Computed values

| formula | space group | case | functional | remark | result |
|---|---|---|---|---|---|
| aqueous Si–N bond cleavage in Si(NH2)2F-N(SiH3)2 (Si3N4 cluster model) by H2O with the assistance of H3PO4 | - | associative pathway, 3 additional explicit waters, etchant concentration 1 mol/L | ωB97M-V/C-PCM//B3LYP-D4 | this method missed its lab check; probably overstates the barrier, as another protonated group would leave first; counts from a minimum that may not be reached; ωB97M-V's Si-N barriers are far below those from measured etch rates | Gibbs energy barrier at 25 °C (largest rise from the reactants or any minimum reached first, even off the path) 47.1 kJ/mol; log10 of the Eyring rate per bond in s⁻¹ (25 °C, 1 mol/L of etchant) 4.5 |
| cassiterite (tin dioxide) | - | Cu atom occupying a Sn lattice site, total magnetic moment 3 μB for q = 0 and 2 μB for q = -1 | DFT-r2SCAN | the spin is unsure; such energies were too low in their lab check | vertical emission energy if radiative (electron capture at charge 0) 1.22 eV; vertical photoionization energy (hole release from charge 0) 0.55 eV |
| formation of Pt(SiHCl2)Cl(CO)2 from PtCl2(CO)2 and SiHCl via gas-phase insertion | - | - | r²SCAN-D4//ωB97X-D3(BJ) | the same calculation in ωB97M-V missed its lab check on transition metals' reaction enthalpies | reaction enthalpy at 298 K -317.9 kJ/mol |
| HZO | Pc | complex formed by a Zr vacancy and a W atom occupying a Hf lattice site, polar orthorhombic phase, Hf and Zr in alternate (001) planes, charge -1, spin 1/2, about C1 symmetry, nucleus: O with 2 Hf at 2.16 to 2.29 Å, 2 Zr at 2.18 to 2.27 Å and 1 O at 2.22 Å, 2.22 Å from the atom with the most spin | DFT-HSE06 | this charge is never the stable one | principal ¹⁷O hyperfine value (smallest in size) -22.7 MHz; principal ¹⁷O hyperfine value (middle in size) -22.9 MHz; principal ¹⁷O hyperfine value (largest in size) -105 MHz; core-polarization part of the isotropic ¹⁷O hyperfine coupling 23.1 MHz |
| decomposition of CH3CH2I* to CH3CHI* + H* over Ir(111) in the presence of coadsorbed cyclopentadienyl (Cp) at 1.9 nm⁻² | - | surface cell area 1.61 nm² | harmonic transition-state theory on rev-vdW-DF2 | this method missed its lab check on clean surfaces' barriers; the layer has a lower arrangement that the search missed; any barrier to entering the layer is left out; further bonds break past the saddle | log10 of the reaction probability per collision from the gas (300 °C, if the layer doesn't block it) -4.8 |
| single Al adatom on bare CoSi2(111), ending in a Si-Co-Si trilayer | - | - | r²SCAN+rVV10 | this method missed its lab check on barriers | hopping diffusion barrier in the easiest direction 1.104 eV |
| aluminum nitride | - | complex formed by a Ti atom occupying an Al lattice site and a Hf atom occupying an Al lattice site, charge +1, spin 1/2, about Cs symmetry, nucleus: Al with 4 N at 1.87 to 1.91 Å, 2.96 Å from the atom with the most spin, mean of 2 alike | DD-PBE0 on HSE06 geometries | the isotropic part lacks core polarization | isotropic ²⁷Al hyperfine coupling a 3.62 MHz; axial ²⁷Al hyperfine coupling b (A∥ = a + 2b) 0.63 MHz |
| fluorinated α-Al2O3 (0001) surface with an F coverage of 10.2 nm⁻² | - | reaction Al(CH3COO)3* → Al vacancy + Al(CH3COO)3(g) at a top Al atom (originally bonded to 3 F and 3 O), rebuilt surface, 1.37 nm² simulation cell | ωB97M-V//r²SCAN+rVV10 | not checked against measurements; the surface has many rebuilt forms, and lower ones may exist | desorption energy of the etch product 6.15 eV |
| In2O3 in the amorphous state | - | O atom (of a hydroxyl; neighbours In at 2.22 Å (which has 5 O), In at 2.30 Å (6 O), In at 2.38 Å (6 O); H at 0.980 Å; 0.98 Å from the defect) at interstitial H (charge +1; as a hydroxyl; nearest metals In at 2.4 Å, In at 2.6 Å, In at 2.7 Å, In at 2.9 Å and In at 3.0 Å), spectral broadening 1 eV, measured ZnO peak used as the energy calibration standard | LAK with a full core hole on r²SCAN geometries | such values missed their lab check; a learned potential made the glass | onset of the O K-edge absorption (where the cross-section reaches 0.25 Mb) 533.08 eV; centroid of the O K-edge absorption (over 528 to 548 eV) 539.18 eV; peak energy of the O K-edge absorption (1st of 2 peaks) 535.7 eV; peak energy of the O K-edge absorption (2nd of 2 peaks) 546.4 eV |
| a-InGaZnO (In:Ga:Zn = 1:3:6) | - | Ga atom (bonded to 3 O and 1 H; to 4 O without the defect; 1.68 Å from the defect) at an O vacancy holding two H (charge 0; as two H on metals; the missing O was bonded to 2 Ga and 1 Zn; nearest metals Ga at 1.8 Å, Ga at 1.9 Å, Zn at 2.5 Å, Ga at 2.6 Å and Zn at 3.2 Å) | LAK on r²SCAN geometries | such values missed their lab check; a learned potential made the glass | quadrupole coupling C_Q of ⁷¹Ga 19.7 MHz |
| thermal ALD of CuAl2 on Al/Cu-terminated θ-CuAl2(101) from [Cu(Me-amd)]2, then Al(N(CH3)2)3, then H2 | - | doses: 10 Pa for 2 s then 100 Pa for 10 s then 100 Pa for 10 s, with 5 s purges, Me-amd: N,N'-dimethylacetamidinate | a mean-field microkinetic model on rev-vdW-DF2 (worse than guessing on published processes) | this model missed its lab check; growth from the precursor alone may be false; the precursor already loosens a ligand as it lands; the model has no sink for the precursor's carbon, so any that stays limits growth; saturation is unsure, as dense layers rebuild the surface; no growth of CuAl2, with solid C favoured; that may be false, as this functional puts deposition too far uphill; not yet steady | net Al growth per cycle (100 °C) -0.056 atoms/nm²; net Cu growth per cycle (100 °C) 0.11 atoms/nm² |
| Mg interstitial in a-SnO2 | - | defect charge +2, energetically preferred site of each cell, arithmetic mean over cells | DFT-r2SCAN | this method missed its lab check; a learned potential made the glass | distance from Mg to its nearest atom 1.95 Å |